Computed values

According to optB86b-vdW, Hg2PdI6 [P-1] has a V/N of 37 Å^3/atom.